Computed values

## freestanding (100)-oriented tetragonal HfO2 (P42/nmc) thin film with a thickness of 8 cation layers, indexed on a 3.6 × 3.6 × 5.2 Å cell, with 4 H2O taken up on each face per 37 Å² cell
r²SCAN on r²SCAN+rVV10 geometries results
remark: not checked against measurements; it may have no barrier to the lower form; some molecules are loosely bound and turn easily; sensitive to the arrangement of H; only metastable
absolute difference in E_vac between the top and bottom surfaces: 0.59 eV

## a free-standing (-111) film of 2 cation layers cut from monoclinic (P21/c) ZrO2, with 4 H2O taken up on each face per 44 Å² cell
r²SCAN on r²SCAN+rVV10 geometries results
remark: not checked against measurements; some molecules are loosely bound and turn easily; sensitive to the arrangement of H
absolute difference in E_vac between the top and bottom surfaces: 0.00 eV